First-principles data

1. CsHTe in No. 11: DFT-HSE06 average distance between Cs and its 3 nearest neighbours 3.479 angstrom